| crystal | symmetry | method | bulk modulus [GPa] |
|---|---|---|---|
| CaCu5-type Cu5La | No. 191 | DFT-PBEsol | 112 |
| MoNb | No. 221 | DFT-PBEsol | 234 |